DFT results

Compound	System	Method	Remark	Zn 1s binding energy shift in the initial-state approximation, relative to the Zn mean in the pristine film [eV]	Defect-induced initial-state shift in the Zn 1s binding energy of the same atom [eV]
amorphous In-Ga-Zn oxide (In:Ga:Zn = 1:3:6)	Zn atom (bonded to 4 O; 2.75 Å from the defect) at an O vacancy holding two H (charge +2; as one H on metal and a hydroxyl; the missing O was bonded to 1 Ga and 3 Zn; nearest metals Ga at 1.8 Å, Zn at 2.1 Å, Zn at 2.3 Å, Zn at 2.8 Å and Zn at 3.3 Å)	r2SCAN meta-GGA	not checked against measurements; a learned potential made the glass; the structure isn't a minimum in HSE06; without the cell's charged background, about 0.2 eV higher per unit of positive charge; with the core hole its sign may differ	0.03	0.29